DFT results

| Formula | Theory | Remark | Reaction energy E_rxn, non-interacting separate adsorbates [eV] |
|---|---|---|---|
| CH₃OH* dissociation into CH₃* and OH* on Ru(101̄5) | optB88-vdW//rev-vdW-DF2 | not checked against measurements | -1.31 |